DFT results

[PBEsol] Si: silicon with 2 N and 1 H added, in charge state +1, structure 7f8d68: energy change from the start = -0.15 eV